At the PBEsol level, tetragonal YSc2InAs4 [I4/mmm] shows a density of states N(E) averaged over approximately EF ± 0.2 eV of 0.187 states/eV per atom, a VRH shear modulus G of 41.54 GPa, a polycrystalline Young's modulus (Hill) of 106.7 GPa, an elastic constant C11 of 179.9 GPa, an elastic constant C12 of 35.61 GPa and an elastic constant C13 of 39.18 GPa. According to PET-OMat-S (machine-learned potential), tetragonal TiTaMo2 [P4/mmm] has a heat of formation of -0.10 eV atom⁻¹. According to MACE-MPA-0 (machine-learned potential), tetragonal RhCd2 [P4/mmm] has a cell volume per atom of 21.9 A^3/atom. At the PET-MAD-S 1.6 (machine-learned potential) level, Pb2CGe [R3m] (remark: without LO-TO splitting) shows a highest-frequency Γ mode without LO–TO splitting of 453 cm⁻¹.